First-principles data

crystal	space group	system	theory	remark	result
Cd2OS(110) slab	No. 122	slab thickness = 7.7 Å	MS2	-	electron affinity 4.64 eV
InGaP2	Cm	(010) surface, 4.0 Å film	DFT (r2SCAN)	-	electron affinity 3.56 eV
RbHS	No. 63	-	DFT (r2SCAN)	-	average volume per atom 26.0 A^3/atom
Zr2Ir3PtSi4	P-4m2	neutral Zr-on-Ir antisite (4-fold site), 40-atom cell, from the pure elements	PET-OMat-S (machine-learned potential)	-	defect formation enthalpy ΔHf 1.51 eV
BaBi2O4 (barium bismuth oxide)	No. 12	ultrathin sheet, 2L	HSE06+D3(BJ)	-	ionization energy 5.32 eV
Hf2Zn2Ga intermetallic	No. 127	Hg incorporated on the Ga sublattice (Hg(Ga)), on 1 of 6 sublattice sites	AM05	-	near-Fermi-level density of states (DOS, window half-width ≈ 0.4 eV) 0.444 states/eV per atom
Fe4Co4Pt intermetallic	No. 44	-	PET-OMat-S (machine-learned potential)	-	ΔEf -0.01 eV per atom
Ag2NaAsO4(100) slab	No. 121	slab thickness = 9.9 Å	HISS	doubtful: it includes the strain energy of another functional's geometry	E_surf 0.67 J/m2